First-principles data

Calculations on dissociation of adsorbed MoCl into adsorbed Mo and Cl on Si-terminated Mo3Si(110) precovered with 5.9 Si per nm² (surface cell area 1.35 nm²) with r2SCAN+rVV10//rev-vdW-DF2 (remark: the same calculation in rev-vdW-DF2 missed its lab check on clean surfaces' barriers; the surface itself rearranges; the top lies below the separated reactants or products) yield an activation barrier from the adsorbed reactant of 0.31 eV and an energy of the transition state less that on the clean surface, both relative to the gas of -0.56 eV.